Calculated properties

According to r²SCAN+rVV10, a free-standing (001) film of 12 cation layers cut from polar orthorhombic (Pca21) ZrO2 (polar axis c, with 1 × (F⁻ added on the positive face and O replaced by F on the negative face) per 27 Å² cell) (remark: not checked against measurements) has a mean cation Bader charge in cation layer 7 (counted from the polarization's positive face) of 2.68 e, a mean cation Bader charge in cation layer 8 (counted from the polarization's positive face) of 2.68 e, a mean cation Bader charge in cation layer 9 (counted from the polarization's positive face) of 2.68 e, a mean cation Bader charge in cation layer 10 (counted from the polarization's positive face) of 2.68 e, a mean cation Bader charge in cation layer 11 (counted from the polarization's positive face) of 2.68 e and a mean cation Bader charge in cation layer 12 (counted from the polarization's positive face) of 2.65 e. According to r²SCAN+rVV10, a freestanding (011)-oriented Hf0.5Zr0.5O2 thin film 12 cation layers thick, cut from the ferroelectric orthorhombic Pca2_1 phase (polar axis c, Hf and Zr in alternate planes, bare, faces named by its polarization as cut) (remark: not checked against measurements; the film left that phase as it relaxed, and what it became depends on the search) has a mean cation Bader charge in cation layer 7 (counted from the polarization's positive face) of 2.66 e, a mean cation Bader charge in cation layer 8 (counted from the polarization's positive face) of 2.66 e, a mean cation Bader charge in cation layer 9 (counted from the polarization's positive face) of 2.66 e, a mean cation Bader charge in cation layer 10 (counted from the polarization's positive face) of 2.65 e, a mean cation Bader charge in cation layer 11 (counted from the polarization's positive face) of 2.64 e and a mean cation Bader charge in cation layer 12 (counted from the polarization's positive face) of 2.61 e.